Simulation summary

compound & symmetry & system & theory & stiffness matrix element C33 [GPa] & stiffness matrix element C44 [GPa] & Poisson's ratio ν$_{H}$ in the Hill approximation & polycrystalline P-wave velocity [km s⁻¹] & transverse elastic wave velocity in the polycrystal [km s⁻¹] & Θ$_{D}$ (elastic) [K] \\
\hline
Ti$_{7}$Sn & I4/mmm & fixed V$_{7}$Sn cell & r2SCAN & 263.6 & 76.12 & 0.418 & 5.737 & 2.156 & 300.7 \\
Na$_{2}$ThP$_{2}$ & P$\bar{3}$m1 & - & HSEsol & 63.65 & 31.97 & 0.232 & 4.531 & 2.677 & 306.1 \\